Calculated properties

C5H5N adsorbed on clean Nb(110), associative (non-dissociative) adsorption at 0.81 nm⁻²
functional: rev-vdW-DF2
d_min(N_ads-Nb_surf): 2.07 Å